Computed values

ωB97M-V//ωB97X-D3(BJ) gives the gas-phase dissociative ionization e⁻ + ZrCl(OMe)2 → ZrCl(OMe)⁺ + OCH3 + 2 e⁻ (remark: not checked against measurements) a minimum energy thermochemically required for the reaction at 0 K of 11.61 eV.

CCSD(T)//ωB97X-D3(BJ) gives the O-loss channel forming ScF⁻ in DEA to gaseous ScOF (remark: not checked against measurements) a minimum energy thermochemically required for the reaction at 0 K of 5.90 eV.

B2GP-PLYP-D3(BJ)//ωB97X-D3(BJ) gives the gas-phase dissociative ionization e⁻ + Cu(acac)(PH3) → Cu(acac)⁺ + PH3 + 2 e⁻ (acac: acetylacetonato) (remark: not checked against measurements; the double hybrid and the other functionals disagree) a minimum energy thermochemically required for the reaction at 0 K of 9.91 eV.

CCSD(T)//ωB97X-D3(BJ) predicts that the gas-phase dissociative electron attachment e⁻ + MnH(CO)3 → Mn(CO)3 + H⁻ (remark: not checked against measurements; some of this molecule's thresholds have a large triples correction; a ground state's spin is unsure; spin-contaminated) has a minimum energy thermochemically required for the reaction at 0 K of 1.87 eV.

r2SCAN-D4//ωB97X-D3(BJ) predicts that the gas-phase reaction e + C₃H₆ → CH₃⁺ + C₂H₃ + 2e (parent molecule: propene) has a minimum energy thermochemically required for the reaction at 0 K of 14.10 eV.

PBE0-D3(BJ)//ωB97X-D3(BJ) predicts that the gas-phase ion-pair formation e⁻ + BI → B⁺ + I⁻ + e⁻ (remark: not checked against measurements) has a minimum energy thermochemically required for the reaction at 0 K of 9.15 eV.

ωB97M-V//ωB97X-D3(BJ) gives the gas-phase ion-pair formation e⁻ + MoCpH(CO)2 → MoCpH(CO)⁻ + CO⁺ + e⁻ (remark: not checked against measurements; a ground state's spin is unsure) a minimum energy thermochemically required for the reaction at 0 K of 14.85 eV.

r2SCAN-D4//ωB97X-D3(BJ) gives the gas-phase ion-pair formation e⁻ + SiMe3(iBu) → SiMe2(iBu)⁺ + CH3⁻ + e⁻ (remark: not checked against measurements) a minimum energy thermochemically required for the reaction at 0 K of 9.73 eV.